{"formula": "SrMg3Ga2", "sg": "Immm", "xc": "r2SCAN meta-GGA", "Ga–Ga nearest-neighbor distance [Å]": 2.53, "nearest-neighbour bond length d(Mg–Ga) [Å]": 2.74, "nearest-neighbour bond length d(Sr–Ga) [Å]": 3.29}